Calculated properties

DFT-r2SCAN gives the (40-1) surface plane of EuCu2Sn2 (C2/m) (top layer Cu, then EuSn2) an E_surf of 0.71 J m-2. r2SCAN+rVV10 gives the (201) surface plane of PbSn3Te4 (Cmmm) (top layer PbSn3Te4, then PbSn3Te4) an E_surf of 0.33 J m-2. DFT-r2SCAN predicts that the (010) surface plane of GdBiO4 (C2/c) (top layer 2 O, then Gd) has an E_surf of 0.97 J m-2. r2SCAN+rVV10 gives the (10-10) surface plane of Ba3ScTe5 (P63/mcm) (top layer Ba, then Te) an E_surf of 0.50 J m-2. DFT-r2SCAN gives the (101) surface plane of Nb6MoMn (I4/mmm) (top layer half a layer of Mn, then Nb) an E_surf of 2.48 J m-2. DFT-r2SCAN gives the (10-11) surface of Zr5ZnSb3 (P63/mcm) (ending in half a plane of Zn over Zr) an E_surf of 1.58 J m-2. DFT-r2SCAN gives the (110) surface plane of two-layer pseudowollastonite (CaSiO3) (top layer half a layer of CaO2, then O, CaSiO, O, O, CaSi and 2 O) an E_surf of 0.96 J m-2. DFT-r2SCAN gives the (20-1) surface plane of Nb12O29 (C2/m) (top layer O (out of NbO), then Nb (out of NbO2), 2 O (out of NbO2), Nb (out of NbO) and 2 O) an E_surf of 0.79 J m-2. DFT-r2SCAN predicts that the (110) surface of Ag3PO4 (I-42m) (ending in half a plane of Ag over O) has an E_surf of 0.45 J m-2. DFT-r2SCAN gives the (100) surface plane of Cr2VTe4 (C2/m) (top layer half a layer of V, then Te) an E_surf of 0.60 J m-2. r2SCAN+rVV10 predicts that the (101) surface of KSn2Cl5 (I4/mcm) (ending in half a plane of Cl over Cl and Sn) has an E_surf of 0.23 J m-2. DFT-r2SCAN gives the (101) surface plane of ordered YMg0.2Zn0.8 (P4/mmm) (top layer YZn, then YZn and YMg) an E_surf of 1.34 J m-2. DFT-r2SCAN gives the (100) surface of Ca3Ni2O7 (Cmc21) (ending in O over Ca) an E_surf of 0.77 J m-2. DFT-r2SCAN gives the (510) surface of Pd7Ga3 (C2/m) (ending in Pd over Pd and Pd3Ga3) an E_surf of 1.40 J m-2. DFT-r2SCAN predicts that the (100) surface plane of Cs-I (top layer half a layer of Cs, then Cs) has an E_surf of 0.09 J m-2. r2SCAN+U gives the (12-1) surface of Ca2MnVO6 (P21/m) (ending in 2 O over O) an E_surf of 0.92 J m-2. DFT-r2SCAN predicts that the (0001) surface plane of K3(CO3)F (R-3c) (top layer half a layer of F, then K3CO3) has an E_surf of 0.35 J m-2. DFT-r2SCAN gives the (010) surface of Ca2CuF8 (C2/m) (ending in 2 F over Ca2CuF4) an E_surf of 0.34 J m-2. DFT-r2SCAN predicts that the (20-1) surface plane of ScSe2 (C2/m) (top layer Se, then ScSe) has an E_surf of 0.35 J m-2. DFT-r2SCAN gives the (100) surface plane of FeSi-type OsSi (P213) (top layer Os, then Si) an E_surf of 2.42 J m-2. DFT-r2SCAN predicts that the (110) surface plane of PtGaCrO6 (P42nm) (top layer 3 O, then Pt2Ga2Cr2O6) has an E_surf of 1.08 J m-2. r2SCAN+rVV10 gives the (0001) surface plane of CdSn2As2 (R-3m) (top layer Sn, then As) an E_surf of 0.51 J m-2. DFT-r2SCAN gives the (10-2) surface of Hf(SeO3)2 (P21/c) (ending in O over O and O) an E_surf of 0.63 J m-2. DFT-r2SCAN predicts that the (110) surface plane of V4C3 (Cmmm) (top layer half a layer of C, then 2 V) has an E_surf of 2.92 J m-2. r2SCAN+rVV10 predicts that the (103) surface plane of Sr2Bi (I4/mmm) (top layer half a layer of Sr, then Sr and Bi) has an E_surf of 0.68 J m-2. r2SCAN+rVV10 predicts that the (112) surface plane of BaSnS3 (Pnma) (top layer 2 S, then 2 S and Sn) has an E_surf of 0.57 J m-2. DFT-r2SCAN predicts that the (100) surface of La2O(CN2)2 (C2/c) (ending in N over C) has an E_surf of 0.53 J m-2. DFT-r2SCAN gives the (100) surface plane of ErPdSn (Pnma) (top layer Er, then PdSn) an E_surf of 1.34 J m-2. DFT-r2SCAN predicts that the (10-14) surface plane of TlYbS2 (R-3m) (top layer S, then TlYb) has an E_surf of 0.43 J m-2. DFT-r2SCAN gives the (10-10) surface plane of LaRh3Si2 (P6/mmm) (top layer half a layer of LaRh, then Si) an E_surf of 1.94 J m-2. DFT-r2SCAN gives the (110) surface of TbCu4Ag (F-43m) (ending in half a plane of Cu over TbCu2Ag) an E_surf of 1.64 J m-2. DFT-r2SCAN gives the (01-12) surface plane of Ca2Pd3Ge (R-3m) (top layer half a layer of PdGe, then Ca) an E_surf of 1.01 J m-2.